At the r2SCAN+rVV10 level, Nb(OEt)5 adsorbed on α-cristobalite SiO2(101) with 4.9 single silanols per nm² (molecular adsorption, coverage 0.61 nm⁻²) shows a shortest Nb_ads–O_surf bond distance of 2.38 Å, a shortest H-bond distance r(H···O), surface-donated of 1.55 Å, a largest Δr(Nb–O) upon adsorption of 0.095 Å and a largest Δr(C–O) upon adsorption of 0.027 Å.